Calculated properties

When perovskite BaTiO3 with 1 In for Ti and 1 F for O in 8 formula units (lowest arrangement found, stress-free, space group P1, pseudocubic axes a ≤ b ≤ c) is calculated with DFT (LDA) (remark: the same calculation in PBEsol on the r2SCAN+rVV10 structure missed its lab check), the ε_∞ along a is 5.81, the b-axis optical permittivity is 5.66 and the ε_∞ (E ∥ c) is 5.47.

We ran PBEsol on r²SCAN+rVV10 geometries on Ruddlesden-Popper Sr₄Ti₃O₁₀ with 2 Sr replaced by Ca per 2 formula units (lowest arrangement found, stress-free, space group Pc, the ideal Ruddlesden-Popper cell's axes a ≤ b) (remark: this method missed its lab check; the Ruddlesden-Popper cell can't hold tilts that may lower it) and found that its ε_∞ along a is 5.69, its b-axis optical permittivity is 5.69 and its ε_∞ (E ∥ c) is 5.50.